{"compound": "amorphous HfO2 with 6.7 OH per 100 Å² of surface", "system": "reaction O-H* + SiH3(nBu) → O-SiH2(nBu)* + H2 (SiH3(nBu) = butylsilane), 1.19 nm² surface unit cell", "method": "ωB97M-V//r2SCAN+rVV10", "remark": "not checked against measurements; one patch of a glass that a learned potential made", "reaction energy from the separated reactants to the adsorbed products [eV]": -1.39, "ΔE_r for non-interacting reactants going to non-interacting products [eV]": -1.30, "overall energy change from isolated reactants to isolated products (with annealing of the surface) [eV]": -1.51, "reaction energy for desorption of the gaseous product [eV]": 0.09}
{"compound": "amorphous SiO2 with 4.1 OH per 100 Å² of surface", "system": "reaction O-H* + Mo(MeCp)(CO)2(NO) → O-Mo(CO)2(NO)* + MeCpH (Mo(MeCp)(CO)2(NO) = dicarbonyl(methylcyclopentadienyl)(nitrosyl)molybdenum) at a full inhibitor layer of bis(dimethylamino)dimethylsilane (bound by SiMe2(NMe2)2 + H* → SiC4H12N* + C2H7N; 2.1 per nm²), 1.45 nm² surface unit cell", "method": "rev-vdW-DF2//r2SCAN+rVV10", "remark": "not checked against measurements; one patch of a glass that a learned potential made; the slab has a lower form", "reaction energy from the separated reactants to the adsorbed products [eV]": 0.26, "ΔE_r for non-interacting reactants going to non-interacting products [eV]": 0.80}
{"compound": "clean (100)-oriented TiN surface", "system": "reaction [CH3S]* + Mo(CO)6 → [CH3S]Mo(CO)5* + CO at a full inhibitor layer of methanethiol (bound by MeSH → CH3S* + ½ H2; 6.2 per nm²), 1.78 nm² surface unit cell", "method": "optB88-vdW//r2SCAN+rVV10", "remark": "not checked against measurements", "reaction energy from the separated reactants to the adsorbed products [eV]": 0.44, "ΔE_r for non-interacting reactants going to non-interacting products [eV]": 0.46}